At the HSE06 level, a (0001) slab of tellurium trioxide [R-3c] (half a layer of O termination above Te, from the bulk band edges) shows an electron affinity (EA) of 7.14 eV.
At the r²SCAN+rVV10 level, a (111) slab of C8H10BaN2O7 [C2/c] (2 H (out of CH4O2) termination above O, half a layer of H, CH2O2 (out of CH4O2) and H, from the bulk band edges) shows an electron affinity (EA) of 2.21 eV.
According to r²SCAN+rVV10, the (10-10) surface of BaCa2Se3 [P-3m1] (ending in half a plane of BaSe over CaSe, from the bulk band edges) has an electron affinity (EA) of 2.24 eV.
At the HSE06 level, a (0001) slab of BBO [R-3c] (Ba termination above B3O6, from the bulk band edges) shows an electron affinity (EA) of 0.24 eV.
According to HSE06, a (111) slab of Cu3GaAl2Se6 [C2] (3 Cu termination above 3 Se, 3 Cu, 3 Se and Ga2Al, from the bulk band edges) has an electron affinity (EA) of 3.77 eV.
According to HSE06, a (100) slab of Mg4P6N12Se [I-43m] (half a layer of P termination above 2 Mg, from the bulk band edges) has an electron affinity (EA) of 0.53 eV.
According to r²SCAN+U, a (010) slab of VP2O7 [Fdd2] (O termination above P, from the bulk band edges) has an electron affinity (EA) of 5.61 eV.
At the r2SCAN level, the (101) surface of NaReO4 [I41/a] (ending in O over O, Re and O, from the bulk band edges) shows an electron affinity (EA) of 5.28 eV.
According to HSE06, a (211) slab of Ag3Sn2Ge3P6 [I-43m] (Ag termination above Ge2P2, from the bulk band edges) has an electron affinity (EA) of 3.88 eV.
At the r²SCAN+U level, a (101) slab of ZnNi4O5 [C2/m] (ZnNi4O5 termination above ZnNi4O5, from the bulk band edges) shows an electron affinity (EA) of 2.23 eV.
According to r²SCAN+U, the (001) surface of CrP3O9 [P21/c] (ending in O (out of 3 O) over CrO (out of CrO3), O, O, P, P, half a plane of O, O, O (out of CrO2), 2 O (out of 3 O) and P, from the bulk band edges) has an electron affinity (EA) of 3.53 eV.
According to r2SCAN, a (100) slab of Cs2NaInF6 [Fm-3m] (half a layer of Cs termination above F, from the bulk band edges) has an electron affinity (EA) of 0.65 eV.